Simulation summary

DD-r2SCANH run on InCs2I5 (P4/mmm) finished: computed band gap = 2.89 eV